Mg₄S₅O₃ (R3) / LDA (remark: doubtful: it includes the strain energy of another functional's geometry) / mixing enthalpy with respect to Pa-3 MgO₂ and Pa-3 MgS₂ 12.80 meV per atom